Simulation summary

Within WC, NbAu6Ag in C2/m, No. 12 is found to have a density of states within about 0.2 eV of the Fermi energy of 0.455 states/eV per atom.

SnZrMoS6 in P3m1, No. 156 was studied in DFT (PBEsol), where its density of states within about 0.2 eV of the Fermi energy equals 0.234 states/eV per atom.

Hf2VC2N in Imm2, No. 44 was studied in r2SCAN+SOC, where its density of states within about 0.2 eV of the Fermi energy equals 0.393 states/eV per atom.

PtReS4 in C2/m, No. 12 was studied in DFT-LDA, where its density of states within about 0.2 eV of the Fermi energy equals 0.506 states/eV per atom.

Within DFT (PBEsol), Nd2FeNiO6 in P4/mmm is found to have a density of states within about 0.2 eV of the Fermi energy of 1.851 states/eV per atom, a spin polarization near the Fermi level of 65.51 % and a maximum local spin moment of 2.938 μ_B.

Within WC, CoTi2S4 in C2/m is found to have a density of states within about 0.2 eV of the Fermi energy of 0.609 states/eV per atom.

Pd6Si in P4/mmm, No. 123 (P = 6 GPa) was studied in r2SCAN meta-GGA, where its density of states within about 0.2 eV of the Fermi energy equals 0.474 states/eV per atom.

Within vdW-DF3-opt1, Al3BiTe2 in I4/mmm is found to have a density of states within about 0.2 eV of the Fermi energy of 0.330 states/eV per atom.

Within MS-PBEl, AuSi4 in Ccce, No. 68 (remark: doubtful: the k-mesh, or the interpolation on it, may be too coarse) is found to have a density of states within about 0.2 eV of the Fermi energy of 0.376 states/eV per atom.

Within WC, BaWSe3 in Pm-3m, No. 221 is found to have a density of states within about 0.2 eV of the Fermi energy of 0.530 states/eV per atom.

AuNi2InSn4 in P-3m1 was studied in vdW-DF3-opt2, where its density of states within about 0.2 eV of the Fermi energy equals 0.422 states/eV per atom.

Within DFT (PBEsol), CoPt2Ni3 in Pmmm, No. 47 (P = 4 GPa) is found to have a density of states within about 0.2 eV of the Fermi energy of 1.316 states/eV per atom, a spin polarization near the Fermi level of -58.83 % and a maximum local spin moment of 1.809 μ_B.

Within SOGGA, Co3Mo3Pt2 in Pmm2, No. 25 is found to have a density of states within about 0.2 eV of the Fermi energy of 0.990 states/eV per atom, a spin polarization near the Fermi level of 4.78 % and a maximum local spin moment of 0.810 μ_B.

LaNi2Ge in Cmcm, No. 63 ((001)-plane biaxial strain: -0.8%) was studied in DFT (PBEsol), where its density of states within about 0.2 eV of the Fermi energy equals 0.770 states/eV per atom, its strain energy per atom equals 0.933 meV per atom and its mean in-plane stress (negative in compression) equals -1.100 GPa.

Cu3Ti-type Cu3Sn (shear strain of +3.6% between the [100] and [010] directions) was studied in r2SCAN meta-GGA, where its density of states within about 0.2 eV of the Fermi energy equals 0.257 states/eV per atom, its strain energy per atom equals 3.684 meV per atom and its shearing stress (τ) equals 2.258 GPa.

WAs2 in C2/m was studied in WC, where its density of states within about 0.2 eV of the Fermi energy equals 0.397 states/eV per atom.

Within DFT (PBEsol), Mn2Ga3 in P-3m1, No. 164 is found to have a density of states within about 0.2 eV of the Fermi energy of 0.668 states/eV per atom, a spin polarization near the Fermi level of 30.18 %, a maximum local spin moment of 1.693 μ_B, a magneto-crystalline anisotropy energy per atom (positive values indicate an easy axis) of 0.024 meV per atom, an E_MCA/V (easy axis positive) of 0.270 MJ/m³ and an orbital magnetic moment μ_L of the most magnetic species of 0.020 μ_B.

Within HSE06 hybrid DFT, ZrSn in Cmcm, No. 63 is found to have a density of states within about 0.2 eV of the Fermi energy of 0.387 states/eV per atom and an average v_F of 4.165 10⁵ m/s.

AgCu3Zn4 in P4/mmm, No. 123 (uniaxially strained by -0.75% along [001]) was studied in r2SCAN+D3(BJ), where its density of states within about 0.2 eV of the Fermi energy equals 0.227 states/eV per atom.

Mn3FePd2 in P4/mmm, No. 123 was studied in OFR2, where its density of states within about 0.2 eV of the Fermi energy equals 0.656 states/eV per atom, its spin polarization near the Fermi level equals 24.36 % and its maximum local spin moment equals 3.880 μ_B.

Within DFT (PBEsol), A15 Ta3Au in Pm-3n, No. 223 is found to have a density of states within about 0.2 eV of the Fermi energy of 1.466 states/eV per atom.

TaNi4Al5 in P4/mmm, No. 123 was studied in LAK, where its density of states within about 0.2 eV of the Fermi energy equals 0.389 states/eV per atom.

2Ha-TaSe2 was studied in LDA (VWN), where its density of states within about 0.2 eV of the Fermi energy equals 0.838 states/eV per atom.

Y3CoAl3Si2 in P-62m, No. 189 (shear strain of +4.5% between the [0001] and [1-100] directions) was studied in r2SCAN meta-GGA, where its density of states within about 0.2 eV of the Fermi energy equals 0.269 states/eV per atom, its strain energy per atom equals 12.56 meV per atom and its shearing stress (τ) equals 4.760 GPa.